Simulation summary

Q: What does r²SCAN give for Pt3Ru2(10-11) (R-3m) (9.4-Å-thick slab)?
A: The WF is 5.08 eV.

Task: estimate the PBEsol result for a (001) film of LaRuSn (about 10 Å thick (on the ordered crystal's own axes)).
Answer: WF 2.89 eV

Task: estimate the PBEsol result for AlNiYb(10-10) (P-62m) (22.8-Å-thick slab).
Answer: WF 2.96 eV

Task: estimate the HSE06 result for Ag2Cu4Pt(11-20) (R3m) (6.8-Å-thick slab) (remark: doubtful).
Answer: WF 4.21 eV